Task: estimate the harmonic transition-state theory on rev-vdW-DF2 result for the decomposition of surface-bound SiF2 to surface-bound SiF and fluorine adatom on Mo(321) (remark: this method missed its lab check on barriers).
Answer: log10 of the forward rate constant in s⁻¹ (200 °C) 11.2, log10 of the forward rate constant in s⁻¹ (300 °C) 11.5, log10 of the forward rate constant in s⁻¹ (400 °C) 11.7, log10 of the backward rate constant in s⁻¹ (300 °C, per site at unit coverages) 3.6 and log10 of the reaction probability per collision from the gas (300 °C) 0.0

Q: What does LAK give for PtTe (platinum telluride) in R-3m, No. 166 (r2SCAN structure) (remark: without dispersion, so weakly bound layers or chains may lie too far apart)?
A: The ballistic conductance per area (across the (0001) plane) is 0.476 ×10¹⁵ S/m², the ballistic conductance per area (across the (10-10) plane) is 0.673 ×10¹⁵ S/m², the ballistic conductance per area (across the (11-20) plane) is 0.672 ×10¹⁵ S/m² and the ballistic conductance per area (across the (10-11) plane) is 0.668 ×10¹⁵ S/m².

Q: What does r2SCAN give for interstitially incorporated Mo in amorphous HfAl2O5 (charge 0, mean over cells) (remark: not checked against measurements; a learned potential made the glass; a saddle is unconfirmed; a lower path may be missing)?
A: The barrier to migrate 10 Å from its lowest site is 3.35 eV.

Q: What does DD-PBE0 on HSE06 geometries give for the Al-vacancy pair (Al_Si–V_N) in β-Si3N4 in P6_3/m, No. 176 (charge +1, spin 1/2, on the N site with 3 Si at a mean 1.73 Å, about Cs symmetry, nucleus: Al with 3 N at 1.77 Å, part of the defect, 3.46 Å from the atom with the most spin) (remark: this charge is never the stable one)?
A: The quadrupole coupling eQVzz/h of ²⁷Al is 30.4 MHz and the net spin on the atom (in its Voronoi cell) is 0.089 electrons.

Q: What does LAK on r2SCAN geometries give for a Zn atom (bonded to 4 O; 3.45 Å from the defect) at interstitial H (charge +1; as a hydroxyl; nearest metals In at 2.4 Å, Ga at 2.5 Å, Ga at 2.6 Å, Ga at 2.8 Å and Ga at 3.0 Å) in amorphous In-Ga-Zn-O (In:Ga:Zn = 1:4:1) (remark: such values missed their lab check; a learned potential made the glass)?
A: The quadrupole coupling C_Q of ⁶⁷Zn is 12.3 MHz.

Task: estimate the r2SCAN result for an O atom (bonded to 1 In, 1 Ga and 1 Zn; 2.79 Å from the defect) at interstitial H (charge -1; as H on metal; nearest metals Zn at 1.7 Å, In at 1.8 Å, Ga at 2.5 Å, Zn at 3.3 Å and Zn at 3.3 Å) in a-InGaZnO4 (cooling rate 270 K/ps) (remark: such values missed their lab check; a learned potential made the glass; usually not the lowest form at this charge).
Answer: quadrupole coupling C_Q of ¹⁷O 3.66 MHz and field-gradient asymmetry η 0.85

Q: What does PBEsol give for Zr substituting for Ta (Zr_Ta) in rock-salt TaC in Fm-3m, No. 225 (remark: not checked against measurements)?
A: The relaxation volume is 2.9 Å³, the slope of the formation energy with tensile biaxial strain in the (001) plane is -105 meV/% and the slope of the formation energy with tensile strain under uniaxial stress along [100] is -45 meV/%.

Task: estimate the transition-state theory on rev-vdW-DF2//r2SCAN+rVV10 result for the reaction O-[C5H13O2Si]* + Hf(OtBu)4 → O-Hf(OtBu)3* + [C5H13O2Si]OtBu* (Hf(OtBu)4 = tetrakis(tert-butoxo)hafnium) at a full inhibitor layer of trimethoxy(propyl)silane (bound by Si(nPr)(OMe)3 + H* → SiC5H13O2* + CH4O; 2.5 per nm²), less one molecule per cell, on amorphous HfO2 film surface with an areal OH density of 6.7/nm² (1.19 nm² cell, gas at 10 Pa) (remark: not checked against measurements; an unconfirmed saddle; crowded by its periodic images; one patch of a glass that a learned potential made; with estimated vibrations).
Answer: log10 of the rate constant of the reaction from the adsorbed state in s⁻¹ (250 °C) -11.8

Q: What does transition-state theory on ωB97M-V//PBE0-D3(BJ) with Lindemann falloff give for the gas-phase reaction Al(CH3)2Br → Al(CH2)Br + CH4 (remark: this method missed its lab check on main-group rates)?
A: The log10 of the rate constant in s⁻¹ (300 °C, in 100 Pa of N2) is -18.5.

Q: What does r2SCAN ΔSCF on HSE06 geometries give for a Si atom (bonded to 1 H at 1.46 Å, 1 O at 1.64 Å and 2 Si at 2.33 to 2.35 Å; 0.7 Å into the Si from the interface) in a stack of Si(001)–SiO2 interface model 3 (remark: atoms' shifts narrowly missed their lab check; one small model of the interface; the frozen core made Si's shifts 12% too large in test molecules)?
A: The core-level Si 2p binding-energy shift (relative to the mean line inside the Si) is 0.99 eV.

Task: estimate the PBEsol on rescaled r2SCAN geometries (VASP) result for iron on a gallium site at a coherent twin boundary (CTB) on (111) in GaAs (gallium arsenide) in F-43m, No. 216 (a rotation twin, charge 0, relative to its site in the bulk) (remark: not checked against measurements).
Answer: site energy (1.2 Å from the fault's middle towards the anion face, in hexagonal stacking) -0.031 eV and site energy (2.0 Å from the fault's middle towards the cation face, in cubic stacking) -0.004 eV

Q: What does r2SCAN give for N trapped at a vacancy of Al in Al3Sc in Pm-3m (N next to 3 Al and 2 Sc)?
A: The shortest N-Al distance is 1.92 Å, the shortest N-Sc distance is 2.14 Å, the distance of N from the nearest ideal Al site (an occupied one) is 1.87 Å and the distance of N from the nearest vacated Al site is 2.2 Å.

Q: What does PBEsol + Landauer transport give for the asymmetric 40.5° grain boundary (5 -14 3)/(-5 -13 6) (Σ23) in fcc Al (remark: the same calculation in r2SCAN missed its lab check)?
A: The specific resistance is 0.353 fΩ m², the mean electron reflection probability (incident from the (5 -14 3) grain) is 35.1 %, the mean electron reflection probability (incident from the (-5 -13 6) grain) is 34.6 % and the Landauer conductance per area is 0.9871 ×10¹⁵ S/m².

Task: estimate the PBE0-D3(BJ) result for gaseous La(SiMe3)Cl2.
Answer: La-Si distance (centre to ligand) 2.868 Å, La-Cl distance (centre to ligand) 2.589 Å, intrinsic atomic orbital charge on the central La 1.03 e and Bader charge on the central La 1.94 e

Task: estimate the HSE06 on r2SCAN+rVV10 geometries result for a free-standing (110) slab of tetragonal (P42/nmc) ZrO2 with 6 cation layers (indexed on a 3.6 × 3.6 × 5.2 Å cell, with 2 × (O added as a peroxide) on each face per 26 Å² cell) (remark: not checked against measurements; the k-mesh can miss a band edge).
Answer: electron affinity (from the bulk band edge, mean of both faces) 3.50 eV

Task: estimate the LDA result for polar orthorhombic (Pca21) HfO2 with Al on 12.5% of the cation sites and compensating vacancies on 3.12% of the O sites, with the dopants filling adjacent cation planes in turn, normal to the polar phase's b axis (stress-free, Hf28Al4O62 cell, uniform polarization reversal with the polar and spacer layers swapping roles) (remark: not checked against measurements; includes an atom's hop to another site).
Answer: energy of the reversed state relative to the start, with the dopants left in place -0.1 meV per formula unit and spontaneous polarization (half the charge switched along c) 55.2 μC/cm²